monoclinic HfO2 in P21/c, C on O's site next to La on Hf's site, on the O site with 3 Hf neighbours at a mean 2.08 Å, net spin 1 μB at charge +2 and 2 μB at charge +1, in a metastable form at charge +2 | HISS + one-dimensional multiphonon theory with HSE06 coupling (remark: it has rearranged away from the named sites; one charge is never the lowest (negative U); the host also self-traps holes; from an extrapolated curve; other routes probably dominate; such values missed their lab check badly, and real capture can be far faster) | σ$_p$ (direct multiphonon, 300 K, q = +1): 2.5e-24 cm²